compound; case; theory; remark; ¹⁷O C_Q [MHz]; electric-field-gradient (EFG) asymmetry η
glassy InGaZnO4; "O atom (bonded to 1 In and 2 Zn; 3.98 Å from the defect) at interstitial H (charge +1; as a hydroxyl; nearest metals In at 2.6 Å, In at 2.6 Å, In at 2.8 Å, Ga at 3.3 Å and In at 3.3 Å)"; r2SCAN; "such values missed their lab check; a learned potential made the glass"; 4.97; 0.27